| Formula | Symmetry | measured | Functional | Heat of formation [eV/atom] |
|---|---|---|---|---|
| CuGdI₅Na | C2 | - | r²SCAN | -1.19 |
| C₃Ca₃Re | P6₃/m | - | r²SCAN | 0.00 |
| bismuthinite (bismuth trisulfide) | Pnma | formation enthalpy -143 kJ/mol (298 K) | PBE | -0.36 |
| GaMgSbTe | R3m | - | r²SCAN+rVV10 | -0.57 |